First-principles data

amorphous InGaZnO4, O atom (bonded to 1 In, 1 Ga and 2 Zn; 3.90 Å from the defect) at interstitial H (charge -1; as H on metal; nearest metals Zn at 1.7 Å, Zn at 1.8 Å, Ga at 3.0 Å, Ga at 3.0 Å and Zn at 3.2 Å)
functional: r2SCAN meta-GGA
remark: such values missed their lab check; a learned potential made the glass; usually not the lowest form at this charge; the sign means little, as η is near 1
¹⁷O C_Q: -1.48 MHz
EFG tensor asymmetry: 0.92